{"formula": "AlTa2HfC3", "sg": "#160", "xc": "PET-OMat-S (machine-learned potential)", "formation energy [eV/atom]": -0.52}
{"formula": "VLi3O4", "sg": "#13", "xc": "r2SCAN meta-GGA", "formation energy [eV/atom]": -2.53}
{"formula": "CoFeF6", "sg": "#148", "xc": "r2SCAN meta-GGA", "formation energy [eV/atom]": -2.39}
{"formula": "Y4PbCaO8", "sg": "#216", "xc": "DFT (PBEsol)", "formation energy [eV/atom]": -3.15}
{"formula": "Al6Mn2LuLa", "sg": "#225", "xc": "mBEEF", "formation energy [eV/atom]": -0.16}
{"formula": "AlNi12As3", "sg": "#123", "xc": "r²SCAN+rVV10", "formation energy [eV/atom]": -0.22}
{"formula": "CuLaSe2", "sg": "#194", "xc": "AM05", "formation energy [eV/atom]": -1.09}
{"formula": "CuAgWNb", "sg": "#25", "xc": "PET-OMat-S (machine-learned potential)", "formation energy [eV/atom]": 0.42}
{"formula": "Nb2CSe2", "sg": "R-3m", "case": "started as C2/m", "xc": "RPA@r²SCAN", "formation energy [eV/atom]": -0.89}
{"formula": "MnHgNa2Cl6", "sg": "#146", "xc": "DFT (PBEsol)", "formation energy [eV/atom]": -1.23}
{"formula": "Pt2NbSe4STe", "sg": "#8", "xc": "DFT (PBEsol)", "formation energy [eV/atom]": -0.47}
{"formula": "Pd9CoSn2", "sg": "P4/mmm", "xc": "SevenNet-0 (machine-learned potential)", "formation energy [eV/atom]": -0.31}